Computed values

compound & case & theory & remark & energy of the segregated solute minus that of the solute on a substitutional site in bulk Mo [eV] \\
\hline
Mg at the Σ7 (321)/[$\bar{1}$11] symmetric tilt GB in bcc Mo & one Mo atom replaced by solute per 0.93 nm² of GB, 0.8 Å from the boundary plane & r2SCAN & this method missed its lab check & -0.24 \\